S3 Sb1 V1 (space group Pnma, No. 62); HSE06 hybrid DFT; computed bandgap: 1.28 eV
Bi1 Br4 I1 (space group C2/c, No. 15); r2SCAN+rVV10; formation energy relative to the convex hull: 50 meV/atom; energy of cohesion: 2.17 eV/atom; crystal density: 4.67 g/cm3; E_form (SOC): -0.455 eV/atom
Br4 I2 Pu1 Tl2 (space group C2/m, No. 12); r2SCAN+U; magnitude of the spin contribution to the plutonium magnetic moment in the presence of SOC: 3.90 Bohr magnetons
Pd8 S1 Zn2 (space group Immm, No. 71); r2SCAN meta-GGA; real part of the dielectric function at 633 nm: -2.7; imaginary permittivity ε″ at 633 nm: 22